Calculated properties

[HSE06] Mo1 O7 Pr3 (space group P2₁2₁2₁, orthorhombic) (remark: 4f levels left out): computed band gap = 1.99 eV
[HSE06] Ba2 Pb1 S4 Sr1 (space group Imma, orthorhombic): computed band gap = 2.90 eV
[HSE06] Ag1 Br6 Zr1 (space group C2/m, monoclinic): computed band gap = 0.93 eV
[HSE06] Cu6MgO8 (space group Fm-3m): computed band gap = 0.00 eV
[HSE06] γ-LiIO₃: computed band gap = 5.28 eV; vs measured: LiIO3 (P63): band gap = 4.0 eV (298 K)
[r2SCAN] Hf2 N2 O1 (space group P1, triclinic): computed band gap = 2.47 eV
[GW (G0W0@r²SCAN)] Se2 Si1 (space group I4/mcm, tetragonal): computed band gap = 3.40 eV; vs measured: Se2 Si1 (phase not stated): band gap = 2.4 eV
[HSE06] B2 H8 Mn1 (space group I4₁/acd, tetragonal): computed band gap = 5.35 eV
[r2SCAN] Ga6 Hf1 Sc2 (space group P6/mmm, hexagonal): computed band gap = 0.00 eV
[HSE06] Rb2SrPu3O12 (space group P-1): computed band gap = 2.73 eV
[HSE06] Br6 Cr1 Li1 Na2 (space group R3, rhombohedral): computed band gap = 3.26 eV
[HSE06] C₁₆H₂₀Cl₂CuN₈O₆ (space group P1̄, triclinic): computed band gap = 3.48 eV
[HSE06] Ba1 K2 Se4 U1 (space group P2/m, monoclinic): computed band gap = 2.29 eV
[GW (G0W0@r²SCAN)] H1 K1 O3 Se1 (space group P1̄, triclinic): computed band gap = 7.36 eV
[HSE06] Hg1 O6 Se2 Tl2 (space group R3̄m, rhombohedral): computed band gap = 3.30 eV
[HSE06] As1 Ga3 Te3 (space group Cm, monoclinic): computed band gap = 0.40 eV